triclinic Bi1 Cu1 O8 W2 in P-1, #2 / r2SCAN+SOC / valence spin splitting 0.00 meV / valence spin splitting coefficient α 0.00 eV Å / conduction spin splitting 0.00 meV / conduction spin splitting coefficient α 0.00 eV Å
K3InP2 in Ibam / r2SCAN+SOC / valence spin splitting 0.00 meV / valence spin splitting coefficient α 0.00 eV Å / conduction spin splitting 0.00 meV / conduction spin splitting coefficient α 0.00 eV Å
BaPb3Ti4O12 in Pmm2 / r2SCAN+SOC / valence spin splitting 10 meV / valence spin splitting coefficient α 0.30 eV Å / conduction spin splitting 0.00 meV
monoclinic Ge1 O2 in C2, #5 / r2SCAN+SOC / valence spin splitting 0.00 meV / conduction spin splitting 0.00 meV